First-principles data

Crystal, Symmetry, Case, Theory, Remark, Result
monoclinic Zn3SSe2, Cm, "Sb_Se (site 1 of 4), on 1 of 12 sublattice sites", r2SCAN, -, substitution energy 2.90 eV
triclinic NiPt2Ir3, P-1, -, PBEsol+DMFT, -, calculated E_gap 0.00 eV
orthorhombic Ga4Cu5Mg2, Fmmm, "Cu_Mg (q = 0), pure-element reservoirs, 33-atom supercell", LDA, doubtful: it includes the strain energy of another functional's geometry, defect formation enthalpy ΔHf 1.11 eV
(0001)-oriented rhombohedral GaRh2Sc4 surface, R-3m, 21.8 Å thin film, HSE06, -, electron work function 2.79 eV
triclinic Ni5Pt4Fe4, P-1, "Ga_Ni (next to 4 Fe and 8 Ni), on 1 of 10 sublattice sites", WC, doubtful: it includes the strain energy of another functional's geometry, substitution energy -0.37 eV
trigonal Pt4TiSe10, P-3m1, "Al_Pt (site 1 of 2), on 1 of 12 sublattice sites", GFN1-xTB (tight binding), -, DOS near EF (about ±0.4 eV) 0.597 states/eV per atom
TiSbSe4, C2/m, "sheet, 2 layers", r2SCAN+D3(BJ), -, electron work function 5.70 eV
monoclinic CrV2Ti3C6, C2/m, "Hf_Ti (site 1 of 2), on 1 of 6 sublattice sites", PBEsol, doubtful, substitution energy 0.48 eV
monoclinic SnTiS4, P21/c, -, r2SCAN+SOC, -, DOS near EF (about ±0.4 eV) 0.304 states/eV per atom
pyrite-type palladium pernitride, -, "Zr_Pd, on 1 of 16 sublattice sites", PBEsol, -, substitution energy -2.49 eV
Cd8TeSe4S3, Cm, -, PBEsol, -, atomic volume 27.6 Å³/atom
tetragonal CuNb3, P4/nmm, -, r2SCAN, -, DOS near EF (about ±0.4 eV) 0.837 states/eV per atom